First-principles data

A Cl atom (bonded to Mo) of intact adsorbed MoCl5 on adsorbate-free Ta (110) facet (coverage 0.81 per nm²) was studied in RPBE ΔSCF on r2SCAN+rVV10 geometries (remark: not checked against measurements; at best metastable, as a reacted form is lower; a charge-transfer final state, so the main line may lie higher), where its Cl 2p3/2 binding energy shift relative to Cl bonded to H in gas-phase HCl (work function of the adsorbate-free surface added) equals -5.28 eV. A C atom (in C2H5; bonded to 3 H and C) of reacted AlEt3 (split into C4H10AlF (with F from the slab, on F) and C2H5 (on Si)) on β-Si3N4(0001) with 6.0 F and 6.0 NH per nm² (coverage 0.67 per nm²) was studied in HSE06 ΔSCF on r2SCAN+rVV10 geometries (remark: not checked against measurements; other products may be lower), where its C 1s chemical shift ΔE<sub>b</sub> against C with 3 H and one C as neighbours in a free triethylaluminium (TEAl) molecule equals -0.09 eV. Cd replacing Al in zinc-blende AlP was studied in r2SCAN with HSE06 band edges (remark: a further charge may be stable; this method missed its lab check), where its max. stable charge state q equals 0.00 e and its minimum stable charge state equals -1 e. Within DFT (LDA), Be-Sn co-doped wurtzite AlN with 8.33% Be and 8.33% Sn on the cation sites (stress-free, one quasi-random Al40Be4Sn4N48 cell, uniform polarization reversal through the layered hexagonal structure) (remark: not checked against measurements) is found to have a polarization reversal barrier of 226.4 meV per formula unit, a ΔE(reversed − initial), same dopant site occupancy of 1.5 meV per formula unit and a spontaneous polarization P<sub>s</sub> (half the switched charge along c) of 134.7 μC/cm². A complex of C replacing O and C replacing O in sapphire (Al<sub>2</sub>O<sub>3</sub>) (charge 0, C1 symmetry, atom: one of the defect's two C, with 1 C and 3 Al as neighbours) was studied in DFT-r2SCAN, where its on-site force constant along the stiffest axis (all other atoms fixed) equals 34.8 eV/Å², its self-force constant along the middle principal axis with the rest of the lattice frozen equals 21.5 eV/Å² and its on-site IFC (softest axis, other atoms fixed) equals 17.3 eV/Å². Within LAK on r2SCAN geometries, BP (space group F-43m) doped with Te to 2.7×10²¹ cm⁻³ (6.25% substitution of P) (periodic array of neutral dopants, at the undoped r2SCAN lattice, no spin-orbit coupling) (remark: not checked against measurements) is found to have an energy shift of the top of the valence band on doping, with the cores of the host atoms lined up of -0.079 eV, a Bloch spectral weight of the VB edge of 98 %, a VBM weight on Te of 5.0 %, a host-core-aligned shift of the conduction band minimum (CBM) with doping of -0.189 eV, a spectral weight P<sub>Km</sub>(k) of the conduction band edge state of 99 % and a projection of the CBM state onto Te of 8.8 %. Sr replacing Ti in tetragonal PbTiO<sub>3</sub> in P4mm (with the pure elements as reservoirs) was studied in DFT-HSE06 (remark: a hybrid suits this metal reservoir poorly; not checked against measurements), where its formation energy with the Fermi level at midgap equals 3.70 eV, its equilibrium charge state for a mid-gap Fermi level equals -2 e, its defect formation energy ΔH<sub>D</sub>,q (q = 0, E<sub>F</sub> = E<sub>V</sub>) equals 6.15 eV and its defect formation energy ΔH<sub>D</sub>,q (q = -2, E<sub>F</sub> = E<sub>V</sub>) equals 6.81 eV. Within DFT-HSE06, H interstitial adjacent to the As-terminated GaAs(001)/Al<sub>2</sub>O<sub>3</sub> interface (8.8 Å into the GaAs from interface 1, the upper As-terminated (001) face of GaAs against Al2O3, bonded to 1 As + 1 Ga at charge +1, bonded to 1 Ga at charge -1) (remark: one site in one model; shallow levels aren't counted) is found to have a charge state with minimum formation energy at the GaAs VBM of 1 e and an equilibrium charge state with E<sub>F</sub> at the conduction band edge of GaAs of -1 e. the reaction AlH2(EtCp)* → AlH2* + (EtCp)* on Al/Ru-terminated RuAl(110) was studied in RPBE//rev-vdW-DF2 (remark: this method puts whole depositions too far uphill; an adsorbate's ring lies on the surface, and has nearly left its metal), where its energy of reaction with all species adsorbed separately equals -0.05 eV. The etch step (*C)SiH3 → *CH + SiH2(g) (SiH2 leaving; once the site has reacted with 2 H2) on 4H-SiC(0001), with one H on each top Si atom (0.98 nm² cell) was studied in RPBE//r2SCAN+rVV10 (remark: r2SCAN+rVV10 missed its lab check on desorption; may include the relief of strain in an etched pit; on the hexagonally stacked one of this polytype's two terraces), where its energy change on reaction to the separated products equals 0.54 eV. the gas-phase dissociative ionization e⁻ + CrCpF → CrCp⁺ + F + 2 e⁻ was studied in ωB97M-V//ωB97X-D3(BJ) (remark: not checked against measurements), where its thermochemical onset at 0 K equals 11.93 eV. Within r2SCAN+rVV10, wurtzite ZnS with Cd on 4.17% of the cation sites (stress-free, one quasi-random Zn46Cd2S48 cell, uniform polarization reversal through the layered hexagonal structure) (remark: not checked against measurements) is found to have a polarization reversal barrier of 342.1 meV per formula unit, a ΔE(reversed − initial), same dopant site occupancy of 0.0 meV per formula unit and a spontaneous polarization P<sub>s</sub> (half the switched charge along c) of 63.7 μC/cm². the isolated neutral Ta–Pb diatomic system (lowest electronic state found, head-on collision, by centre-of-mass energy) was studied in scalar-relativistic CCSD(T) (remark: not checked against measurements; lacks spin-orbit coupling, which matters here; less sure, as one determinant describes the pair poorly), where its classical turning point at 30 eV equals 1.582 angstrom. Within harmonic transition-state theory on rev-vdW-DF2, the reaction Ru(CH2CHCH2)2(cod)* → Ru(CH2CHCH2)(CH2CHCH)(cod)* + H* on Ru(0001) precovered with 1.9 CH2CHCH2 per nm² (1.59 nm² cell, cod: 1,5-cyclooctadiene) (remark: this method missed its lab check on clean surfaces' barriers; may be too fast, as any rise to the separated fragments isn't counted) is found to have a log10(k<sub>f</sub>/s⁻¹) at 200 °C of 12.1, a log10(k<sub>f</sub>/s⁻¹) at 300 °C of 12.3 and a log10(k<sub>f</sub>/s⁻¹) at 400 °C of 12.4. Within DFT-r2SCAN, the 11 O atoms (those within 4 Å of the defect) at an O vacancy (charge +2; the missing O was bonded to 2 In, 1 Ga and 1 Zn; nearest metals In at 2.3 Å, Zn at 2.3 Å, In at 2.9 Å, Ga at 2.9 Å and Ga at 3.4 Å) in non-crystalline In–Ga–Zn oxide with [In]:[Ga]:[Zn] = 2:3:1 (remark: not checked against measurements; a learned potential made the glass; without the cell's charged background, about 0.2 eV higher per unit of positive charge) is found to have an average defect-induced change in the initial-state O 1s binding energy of the same atoms of 0.18 eV. Al on Zr's site next to interstitial H in HfZrO4 in Pc (polar orthorhombic phase, Hf and Zr in alternate (001) planes, charge +1, spin 1/2, about C1 symmetry, nucleus: H with 1 O at 0.98 Å and 1 Hf at 2.46 Å, part of the defect, 3.36 Å from the atom with the most spin) was studied in DFT-HSE06 (remark: a lower, rearranged state exists), where its ¹H Fermi contact coupling equals 0.25 MHz, its axial component b of the ¹H hyperfine tensor (with A∥ = a + 2b) equals 1.83 MHz and its N↑ − N↓ in the atom's Voronoi cell equals 0.001 electrons. the transition state of the gas-phase protolysis SnClI + HI → SnI2 + HCl (singlet path) was studied in ωB97X-D3(BJ), where its r(Sn–Cl) for the bond being broken equals 2.54 angstrom, its MBO of the breaking Sn–Cl bond equals 0.65, its r(H–I) for the bond being broken equals 1.77 angstrom, its MBO of the breaking H–I bond equals 0.63, its d(Sn–I) of the forming bond equals 2.97 angstrom and its Mayer bond order of the forming Sn-I bond equals 0.56. Within HISS, a H interstitial defect in cubic Y<sub>2</sub>O<sub>3</sub> in Ia-3 (net spin 1 μB at charge 0 and 0 μB at charge -1, in a metastable form at charge 0) (remark: one charge is never the lowest (negative U); such values missed their lab check) is found to have a vertical emission energy for radiative electron capture at charge state 0 of 2.43 eV and a vertical photoionization energy for electron emission from charge state -1 of 5.60 eV. Si on Hf's site next to Ti on Hf's site in monoclinic HfO2 in P21/c (in its lowest form at each charge) was studied in DFT-HSE06 (remark: the spin is unsure; not checked against measurements), where its change in defect formation energy at -1.5% volumetric strain under hydrostatic deformation, charge state -2, Fermi level at the VBM equals 73 meV, its change in defect formation energy at +1.5% volumetric strain under hydrostatic deformation, charge state -2, Fermi level at the VBM equals -42 meV, its E<sub>form</sub>(ε<sub>biax</sub> = -2%) − E<sub>form</sub>(ε<sub>biax</sub> = 0), (001) plane, q = -2, E<sub>F</sub> = E<sub>V</sub> equals 75 meV, its E<sub>form</sub>(ε<sub>biax</sub> = +2%) − E<sub>form</sub>(ε<sub>biax</sub> = 0), (001) plane, q = -2, E<sub>F</sub> = E<sub>V</sub> equals -136 meV, its ΔE^f (q = -2, E<sub>F</sub> = E<sub>v</sub>, σ ∥ [100], ε = -1%) equals 111 meV and its ΔE^f (q = -2, E<sub>F</sub> = E<sub>v</sub>, σ ∥ [100], ε = +1%) equals -113 meV. Within TASK, a Ge vacancy near the interface of pseudomorphic Ge on Si(001) (3.6 Å into the Ge from interface 1, at a site bonded to 4 Ge) (remark: one site in one model; the same calculation in HSE06 missed its lab check) is found to have an effective Hubbard correlation energy U of the defect at charge -1 of 0.27 eV. Within r2SCAN+rVV10 on rev-vdW-DF2 geometries, an ordered monolayer of the carboxylic acid C13H26O2 (R-COOH → RCOO* + ½ H2, R = dodecyl) on bare NiAl(110) (4.33 molecules per nm², 1 per cell) (remark: this kind of calculation missed its lab check; such changes were mostly too negative) is found to have a work-function modification Δϕ due to the coating of -1.98 eV. Within LAK on r2SCAN geometries, an In atom (bonded to 6 O; 2.91 Å from the defect) at interstitial H (charge -1; as a hydroxyl; nearest metals Ga at 2.3 Å, In at 2.7 Å, In at 2.8 Å, In at 2.9 Å and In at 3.1 Å) in a-In-Ga-O (cation ratio In:Ga = 3:1) (remark: such values missed their lab check, which had only other elements; a learned potential made the glass; metals trap two of the electrons, and in HSE06 such forms are almost never as stable as charge +1; includes a lasting rearrangement of the glass) is found to have an indium-115 quadrupolar coupling C_Q of 173 MHz. Within DD-PBE0 on HSE06 geometries, a complex of In replacing Sn and N replacing O in tetragonal rutile SnO<sub>2</sub> (charge +3, spin 1/2, about C1 symmetry, nucleus: O with 1 N at 1.34 Å and 2 Sn at 2.16 to 2.35 Å, 1.34 Å from the atom with the most spin) is found to have an isotropic ¹⁷O HFCC of -24.6 MHz, a ¹⁷O dipolar hyperfine coupling T (A∥ = a<sub>iso</sub> + 2T) of -36.8 MHz, a ¹⁷O quadrupole coupling constant of -11.3 MHz and a N↑ − N↓ in the atom's Voronoi cell of 0.203 electrons. Within DFT-PBEsol, Ti replacing Ga in zinc-blende GaAs (charge -1, 2 unpaired electrons) (remark: from a small supercell, whose images affect the defect strongly; the force constants are rough; sensitive to a small gap between the defect's levels) is found to have a diagonal element of the isotropic on-site force-constant matrix of Ti of 10.9 eV/Å².